crystal  case  functional  remark  oxygen-17 quadrupolar coupling C_Q [MHz]
amorphous InGaZnO4 with a low mass density of 5.24 g cm⁻³  O atom (bonded to 1 In and 2 Ga; to 2 In and 2 Ga without the defect; 3.15 Å from the defect) at an O vacancy (charge +2; the missing O was bonded to 2 In and 2 Zn; nearest metals Zn at 2.3 Å, In at 2.5 Å, Zn at 3.1 Å, Ga at 3.3 Å and In at 3.3 Å)  HSE06 on r2SCAN geometries  such values missed their lab check; a learned potential made the glass  3.29